ωB97M-V//r2SCAN+rVV10 gives the reaction Al* + 3 F* + 3 iPrOH(g) → Al(OiPr)3(g) + 3 HF(g) at the added Al atom (originally bonded to 5 F) on α-AlF3(01-12) with one added AlF3 unit (1.92 nm² cell) (remark: r2SCAN+rVV10 missed its lab check on which materials etch) an overall reaction energy per atom removed of 4.73 eV.

ωB97M-V//r2SCAN+rVV10 predicts that the reaction Hf* + 4 F* + H2(g) → Hf vacancy + HfHF3(g) + HF(g) at a top Hf atom (originally bonded to 6 F) on amorphous-phase HfOF₂ (1.39 nm² cell) (remark: r2SCAN+rVV10 missed its lab check on which materials etch; one site of one small amorphous model) has an overall reaction energy per atom removed of 5.06 eV.

rev-vdW-DF2//r2SCAN+rVV10 predicts that the reaction Sn* + 4 F* + 2 Hacnac(g) → Sn vacancy + SnF2(acnac)2(g) + 2 HF(g) (acnac = 4-iminopent-2-en-2-olate) at a top Sn atom (originally bonded to 6 F) on SnF₄(001) (1.65 nm² cell) (remark: r2SCAN+rVV10 missed its lab check on which materials etch) has an overall reaction energy per atom removed of 2.42 eV.

RPBE//r2SCAN+rVV10 predicts that the reaction Ni* + 2 HCl(g) + N2H4(g) → NiCl2(N2H4)(g) + H2(g) at the added Ni atom (originally bonded to 3 Ni) on Ni(111) with an adatom (1.30 nm² cell) (remark: not checked against measurements) has an overall reaction energy per atom removed of -0.95 eV.